First-principles data

crystal & symmetry & case & functional & result \\
\hline
Ge4 S3 Se1 & P$\bar{1}$ & ($\bar{1}$12) face, terminated by 2 S over Se & r²SCAN+rVV10 & E − E$_{VBM}$ of occupied surface states 0.14 eV; direction-averaged surface stress (tensile positive) 0.1 N/m \\
diamond (carbon) & - & substitutional Ge dopant paired with a substitutional Ge dopant & r2SCAN & energy of the lowest-lying structure found with net charge 0 and pair distance 2.52 Å, referenced to the closest pair -2.79 eV; energy of the lowest-lying structure found with net charge 0 and pair distance 2.95 Å, referenced to the closest pair -3.02 eV; energy of the lowest-lying structure found with net charge 0 and pair distance 3.56 Å, referenced to the closest pair -2.73 eV \\
As2 Ba1 O1 Ti2 & P4/mmm & (100) face, terminated by a half layer of TiAs$_{2}$ over BaTiO & r2SCAN & specific surface energy 1.08 J/m² \\
Co1 O6 Sn1 Te1 & P$\bar{3}$1c & (2$\bar{1}$$\bar{1}$4) face, terminated by a half layer of O over a half layer of O and O & r²SCAN+U & Δz of surface O (positive away from the slab center) -0.09 Å \\
Bi1 Cl1 I2 & C2/m & - & r²SCAN+rVV10 & monolayer ionization energy 6.85 eV; single-layer electron affinity 3.93 eV; monolayer thickness t (top to bottom atomic plane) 3.67 Å; bulk interlayer spacing 6.87 Å; closest interlayer contact distance 4.06 Å \\
SrAu2O4 & I41/a & N on O's site & r²SCAN with HSE06 band edges & unpaired electron number in the q = +1 state 0.00; unpaired electron number in the q = 0 state 1; unpaired electron number in the q = -1 state 0.00 \\
double perovskite NaLa$_{2}$IrO$_{6}$ & - & (001) face, terminated by 0.5 O (out of 2 O) over LaO, LaO, 2 O, NaIr, 2 O, LaO, LaO, 2 O and NaIr, from the bulk band edges & r2SCAN & VBM depth below vacuum 4.37 eV \\
WSi2O6 & C2/c & (110) surface, ending in O over WO & r²SCAN+U & Δz of surface O (positive away from the slab center) 0.04 Å \\
AgTi2(PO4)3 & R-3c & (10-14) surface, ending in O over TiO, from the bulk band edges & r2SCAN & VBM depth below vacuum 6.77 eV \\
(Nb$_{x}$Fe$_{1-x}$)$_{2}$O$_{5}$ (x = 0.9375) & C2/c & chemically disordered alloy & r2SCAN & average magnitude of the local Fe spin moment (atomic spheres) 1.95 μ_B \\
Ca6HfO8 & Fm-3m & (210) surface, ending in O over Ca4O2, from the bulk band edges & r2SCAN & CBM depth below vacuum 0.01 eV \\
Li1 O2 Ru1 & Pnnm & (301) face, terminated by a half layer of Li1 O2 Ru1 over Li1 O2 Ru1 & r2SCAN & Δz of surface O (positive away from the slab center) -0.17 Å; Δz of surface Li (positive away from the slab center) 0.23 Å; Δz of surface Ru (positive away from the slab center) -0.62 Å \\
Al2 S2 Te1 & I4$_{1}$md & (100) face, terminated by Al over S and Al$_{2}$Te$_{2}$S$_{2}$, from the bulk band edges & r²SCAN+rVV10 & VBM depth below vacuum 5.33 eV \\
F2 Mn1 Sr2 Te2 & P$\bar{4}$m2 & (110) face, terminated by Sr$_{2}$Te$_{2}$ over MnF$_{2}$ and, on the other side, terminated by MnF$_{2}$ over Sr$_{2}$Te$_{2}$ & r2SCAN & average surface formation energy 0.59 J/m²; E − E$_{VBM}$ of occupied surface states 0.18 eV; empty surface state depth below E$_{C}$ 0.21 eV; mean tensile surface stress averaged over in-plane directions 0.0 N/m \\
Cu1 S7 Si1 Y3 & P6$_{3}$ & (11$\bar{2}$0) face, terminated by Y over YS & r2SCAN & specific surface energy 0.91 J/m² \\
B1 Ba2 Ga2 Ir2 & C2/m & (001) face, terminated by Ba over Ga & r2SCAN & specific surface energy 0.42 J/m² \\